Calculated properties

HSE06 gives Al substituting for Ga in SrZn3Ga (I4mm) (1 in 5) a density of states within about 0.4 eV of the Fermi energy of 0.388 states/eV per atom.

r2SCAN predicts that Mg4PdPtH8 (Cmmm) has an enthalpy of formation of -0.3 eV per atom.

HSE06 predicts that the Bi_S defect in tetragonal In₃CuP₂S₂ (P-4m2) (1 of 8 replaced) (remark: doubtful) has a total spin magnetic moment of the cell of 0.000 μ_B and a largest atomic spin magnetic moment of 0.000 μ_B.

r²SCAN+rVV10 gives SiTe (R-3m) a lattice parameter a of 3.857 Å, a c of 23.98 Å, a volumetric mass density of 5.022 g/cc, an average nearest-neighbor distance of 2.673 Å and a mean layer spacing of 7.992 Å.

HISS predicts that LaTeO4F (C2/m) has a computed Eg of 6.2 eV.

PBEsol predicts that the neutral Al_Ta defect (site 2 of 3) in trigonal Al₂Ta₃Zr₃C₄ (P3m1) (simulation box of 36 atoms) has a density of states within about 0.4 eV of the Fermi energy of 0.327 states/eV per atom.

r2SCAN gives La substituting for Sr in Sr2RhPt3Si4 (P-4m2) (1 in 8) a substitution energy E_sub of -1.0 eV.

HSE06 gives Ag substituting for Ru (site 2 of 3) in Ru5Ni3 (P-6m2) (5% Ag) a density of states within about 0.4 eV of the Fermi energy of 0.751 states/eV per atom.